According to rev-vdW-DF2, the (100) face of Ru-Ga compound Ru3Ga in I4/mmm, tetragonal (7.4 Å thick) has a workfunction of 5.10 eV.

According to PBE, the (11-20) face of nickel germanide (Ni2Ge) in P63/mmc, hexagonal (7.9 Å thick) has a workfunction of 4.87 eV.

According to WC, the (001) face of B1 GeC (10.8 Å thick) has a workfunction of 4.52 eV.

At the PBEsol level, a (110) film of Ra (about 11 Å thick, with Ba for the outermost Ra) shows a workfunction of 2.42 eV.